Computed values

CuTi4Se8 (F-43m); DFT-r2SCAN; net magnetization: 0.05 μ_B/atom
NiTc2O8 (P-3m1); r2SCAN+U+rVV10; net magnetization: 0.18 μ_B/atom
Yb2Se3 (diytterbium triselenide) (Fddd); r2SCAN+rVV10; net magnetization: 0.00 μ_B/atom
TlNiP3O9 (R3); r2SCAN+U; net magnetization: 0.14 μ_B/atom
TaFe4Pd (F-43m); DFT-r2SCAN; net magnetization: 1.52 μ_B/atom
CaZnMnF6 (P-31c); r2SCAN+U; net magnetization: 0.00 μ_B/atom
C6H9GdO9 (P21); r2SCAN+rVV10; net magnetization: 0.28 μ_B/atom
YBi2PuO8 (C2/m); DFT-r2SCAN; net magnetization: 0.00 μ_B/atom
Y2MnRh4As3 (P-4m2); DFT-r2SCAN; net magnetization: 0.00 μ_B/atom
Mn7Ti(PO4)12 (P1); r2SCAN+U; net magnetization: 0.01 μ_B/atom
EuAmZr2O7 (Imma); DFT-r2SCAN; net magnetization: 1.09 μ_B/atom
Mn(PF6)2 (P-1); r2SCAN+U+rVV10; net magnetization: 0.00 μ_B/atom
K3LiPu2Se6 (C2/m); r2SCAN+rVV10; net magnetization: 0.67 μ_B/atom
Hf3Co2 (C2/m); DFT-r2SCAN; net magnetization: 0.06 μ_B/atom
Ni3Pt4Zn2 (C2/m); DFT-r2SCAN; net magnetization: 0.30 μ_B/atom
Ni7Sn (P-6m2); DFT-r2SCAN; net magnetization: 0.46 μ_B/atom